Computed values

HSE06 on r2SCAN geometries predicts that cubic BN (F-43m) with S on 1.56% of the N sites (1.3×10²¹ cm⁻³) (periodic array of neutral dopants, at the undoped r2SCAN lattice, no spin-orbit coupling) (remark: this method missed its lab check) has a Fermi level above the valence band edge of 6.075 eV, an optical effective mass of the electrons of 0.409 m_e and a unscreened plasma energy of 2.12 eV. RPBE+D4 gives Mn substituting for Co at the Si-terminated CoSi2(111)/bilayer graphene coincidence interface (one solute atom per 1.10 nm², matched at 3:7 surface cells, rotated by 10.9°, graphene strained by 0.1% and 0.1%) (remark: the same calculation in r2SCAN missed its lab check; an idealized interface, with no sites tried inside the graphene) a Rice-Wang change in the work of separation per solute atom (negative if embrittling) (solute on the CoSi2 fracture surface) of 0.05 eV. rev-vdW-DF2 gives the band of the antisymmetric Si-N stretch of N bonded to Hf and two Si (one mode per cell) at the reacting site before the step N-H* + N-HfCl3* → (N)2HfCl2* + HCl (earlier: HfCl4 binds at N-H and loses Cl as HCl) on β-Si3N4(0001) with 6.0 NH2 and 6.0 NH per nm² (1.5 nm² cell) (remark: not checked against measurements) an infrared intensity (per cell, field normal to the surface) of 55 km/mol. HSE06 hybrid DFT gives an O vacancy near the interface of a nitrogen-treated SiO2 layer on Si(001) (1.1 Å into the amorphous SiO2 from interface 1, at a site bonded to 2 Si) (remark: one site in one model; one charge is only metastable; this method missed its lab check) a transition level above valence band of Si (+2/+1) of -0.25 eV, a transition level below conduction band of Si (+2/+1) of 1.38 eV, a transition level above valence band of amorphous SiO2 (+2/+1) of 3.56 eV, a transition level below conduction band of amorphous SiO2 (+2/+1) of 3.91 eV, a transition level above valence band of Si (+2/0) of -1.31 eV and a transition level below conduction band of Si (+2/0) of 2.44 eV. HISS predicts that the Li–O complex (Li_Ga–O_N) in alpha-GaN (net spin 2 μB at charge +1 and 1 μB at charge 0) (remark: such values missed their lab check) has a vertical emission energy if radiative (electron capture at charge +1) of 2.55 eV and a vertical photoionization energy (hole release from charge +1) of 1.51 eV. HSE06 (partly with r2SCAN force constants) + T-matrix and Boltzmann transport gives a substitutional Pb impurity at the Ga site in beta-Ga2O3 (C2/m) (octahedral Ga site, charge +1, no free-carrier scattering, 1e20 defects/cm³) (remark: the same calculation in r2SCAN missed its lab check on dopants that give free carriers; the defect's scattering is probably a little low; the longest shear waves are probably too slow) a mean phonon-defect scattering rate (1 THz) of 0.57 ns⁻¹. r2SCAN+rVV10 gives In adatom on free-standing single-layer 1H-MoS2 under 6% biaxial tensile strain, with one S vacancy in the top face and one in the bottom face as close as possible (remark: not checked against measurements; the saddle is unconfirmed; assumes that the spin changes freely; leaving the opening costs more) a barrier to pass through the sheet from where it lands of 0.60 eV and a barrier to pass through the sheet from its deepest site of 0.90 eV. r2SCAN ΔSCF on r2SCAN+rVV10 geometries gives an O atom (bonded to C and Si, and to Mo of the surface; one of 3 alike) of intact adsorbed Si(nPr)(OMe)3 on bare Mo(110) surface (coverage 0.65 per nm²) (remark: not checked against measurements; at best metastable, as a reacted form is lower) a core-level O 1s binding-energy shift (relative to O bonded to C and Si in gaseous Si(nPr)(OMe)3, after adding the adsorbate-free surface's work function) of 0.36 eV, an initial-state part of the O 1s shift (relative to O bonded to C and Si in gaseous Si(nPr)(OMe)3, after adding the adsorbate-free surface's work function) of 2.96 eV and a final-state (screening) part of the O 1s shift (relative to O bonded to C and Si in gaseous Si(nPr)(OMe)3, after adding the adsorbate-free surface's work function) of -2.60 eV. DFT (PBEsol) predicts that H diffusion along the coincidence interface of Mo(110) with N-terminated wurtzite AlN(000-1) (matched at 6:5 surface cells, rotated by 19.5°, AlN strained by 1.4% and -0.6%) (remark: the same calculation in r2SCAN missed its lab check; an idealized interface) has an activation energy including any defect formation (along [-111]) of 0.70 eV, an activation energy including any defect formation (along [1-12]) of 0.70 eV, an activation energy in the easiest direction minus the bulk's of 0.54 eV and an activation energy in the easiest direction minus the bulk's, plus the segregation energy of 0.00 eV. PW6B95-D3(BJ)//ωB97X-D3(BJ) gives the gas-phase protolysis HfI4 + (CH3)2NNH2 → Hf(CH3N(CH3)NH)I3 + HI (remark: the same calculation in ωB97M-V missed its lab check on activation energies) a transition-state enthalpy at 298 K (relative to the separated reactants, singlet path, step 2 of 2) of -4.7 kJ/mol. r2SCAN on HSE06 geometries predicts that the Y–vacancy complex (Y_Ge–Vac_O) in α-quartz GeO2 (P3_121) (charge 0, spin 1/2, about C1 symmetry, nucleus: O with 2 Ge at 1.76 to 1.78 Å, 2.57 Å from the atom with the most spin) (remark: this charge is never the stable one; in a test radical the isotropic part was over 25% off the all-electron value) has an isotropic ¹⁷O hyperfine coupling a of -108 MHz and an axial ¹⁷O hyperfine coupling b (A∥ = a + 2b) of -10.8 MHz. r2SCAN+rVV10 gives a loss peak (mostly the O-H stretch of weakly hydrogen-bonded OH bonded to Si) in the infrared difference spectrum (after less before, reacting groups only, field normal to the surface, 20 cm-1 line width) of the step Zn-O-H* + Hf(NMe2)4 → Zn-O-Hf(NMe2)3* + HNMe2 (earlier: ZnMe2 binds at O-H and loses Me as CH4, then H2O replaces the grafted group's Me with OH, releasing CH4) on α-cristobalite SiO2(101) with 4.9 single silanols per nm² (1.6 nm² cell) (remark: such values missed their lab check in r2SCAN+rVV10; the product may have lower forms) a harmonic wavenumber of 3703 cm-1. detailed balance with unit sticking on rev-vdW-DF2 predicts that SiHCl3 adsorbed on Ni/Si-terminated NiSi(010) (axes b < a < c) (remark: this method missed its lab check on binding energies; some starts fell apart, so it may be short-lived) has a log10 of the desorption rate constant in s⁻¹ (200 °C) of 6.6, a log10 of the desorption rate constant in s⁻¹ (300 °C) of 8.4 and a log10 of the desorption rate constant in s⁻¹ (400 °C) of 9.6. ωB97M-V//ωB97X-D3(BJ) gives the reactant complex of the gas-phase abstraction Ir(Me-amd)(CO)2 + H → Ir(CH3NC(CH2)NCH3)(CO)2 + H2 (doublet; Me-amd: N,N'-dimethylacetamidinate) (remark: not checked against measurements) an enthalpy at 298 K relative to the separated reactants of -140.5 kJ/mol. rev-vdW-DF2//r2SCAN+rVV10 gives CF2 adsorption on AlN(10-10) bearing Al–NH2 and N–H terminations, one per top atom (coverage 1.08 per nm², intact) (remark: not checked against measurements; at best metastable, as a reacted form is lower in r2SCAN+rVV10) an adsorption energy (negative if bound) of -1.10 eV. r2SCAN+rVV10 predicts that Gd-substituted polar orthorhombic Hf0.5Zr0.5O2 with Gd on 12.5% of cation sites and 3.12% of the O sites vacant to compensate it ((001) film at -2% biaxial strain, one quasi-random Hf14Zr14Gd4O62 cell, lowest unconstrained path found for polarization reversal in 32 formula units) (remark: 4f levels left out) has a volume per cation site (at the transition state) of 33.53 Å³ and a computed band gap (at the transition state) of 3.99 eV. DD-PBE0 on r2SCAN geometries gives an additional Ni atom in BPSG containing three B and two P atoms for every 14 Si atoms (Fermi level at mid-gap) (remark: not checked against measurements; the glass is a bond-switching model) a most stable charge state of 1 e. harmonic transition-state theory on RPBE//rev-vdW-DF2 predicts that SiF2I2* → SiF2I* + I* on Co/Si-terminated CoSi2(110) (remark: the reactant is unbound in this method, so this means little) has a log10 of the forward rate constant in s⁻¹ (200 °C) of 10.0, a log10 of the forward rate constant in s⁻¹ (300 °C) of 10.4 and a log10 of the forward rate constant in s⁻¹ (400 °C) of 10.7. HSE06 hybrid DFT gives V_Ga close to the coherent Al0.25Ga0.75N/GaN(0001) heterointerface, Al0.25Ga0.75N strained to GaN (1.6 Å into the GaN from interface 2, the N face, (000-1), of GaN against Al0.25Ga0.75N, at a site bonded to 4 N) (remark: one site in one model; the defect moves or rebonds away from this site; this method missed its lab check) a transition level above valence band of Al0.25Ga0.75N (+3/0) of 1.06 eV and a transition level below conduction band of Al0.25Ga0.75N (+3/0) of 2.65 eV. LAK on r2SCAN geometries gives an O atom (neighbours Ga at 1.87 Å (which has 5 O), In at 2.06 Å (5 O), In at 2.13 Å (6 O); 2.66 Å from the defect) at an O vacancy holding one H (charge -1; as H on metal; the missing O was bonded to 2 Ga and 1 Zn; nearest metals Zn at 1.6 Å, Ga at 1.7 Å, Ga at 1.9 Å, Ga at 3.2 Å and Ga at 3.2 Å) in In-Ga-Zn oxide (amorphous, 1:4:1 metal atomic ratio) (remark: such values missed their lab check; a learned potential made the glass; metals trap two of the electrons, and in HSE06 such forms are almost never as stable as charge +1) a quadrupole coupling C_Q of ¹⁷O of 4.43 MHz and a field-gradient asymmetry η of 0.52. DFT (PBEsol) gives the band of the bend of OH bonded to two Al (the 3rd highest in wavenumber of 7 such; one mode per cell) at the reacting site before the step O-H* + (O)2MoF4* → (O)3MoF3* + HF (earlier: MoF6 binds at O-H and loses F as HF, then the grafted group loses F as HF to another O-H) on OH-terminated α-Al2O3(0001) with 15.3 bridging OH nm⁻² (1.4 nm² cell) (remark: such values missed their lab check in r2SCAN+rVV10) a harmonic wavenumber of 871 cm-1. DFT-LDA predicts that a (111) superlattice composed of the perovskites BaTiO3 and CaTiO3 (1 and 1 cation planes in turn, stress-free, space group R3, pseudocubic axes a ≤ b ≤ c) (remark: not checked against measurements) has a mean polar displacement of Ti along a of 0.091 Å, a mean polar displacement of Ti along b of 0.091 Å and a mean polar displacement of Ti along c of 0.091 Å. HSE06-D3(BJ)//r2SCAN+rVV10 predicts that the etch step (*Ge)2(*GeI)GeI + HF(g) → (*Ge)2GeIF + *GeHI (HF breaking the Ge-Ge dimer bond) on Ge(100)-(2×1) slab fully I-capped at the dimers, one I per dimer atom (1.28 nm² cell) (remark: r2SCAN+rVV10 missed its lab check on barriers; a lower path may exist) has an activation barrier (from the adsorbed state) of 2.38 eV, a transition-state energy (relative to the separated reactants) of 2.16 eV and a reverse barrier of 1.22 eV. DFT (PBEsol) gives the vacancy–H complex (Vac_W–H_i) in 2H-WS2 (P6_3/mmc) (2H polytype, at the measured lattice, charge -2, Cs symmetry, local vibrational mode: the 2nd highest of 3, a bend or wag of H across its bond to S) a harmonic wavenumber of 666 cm-1.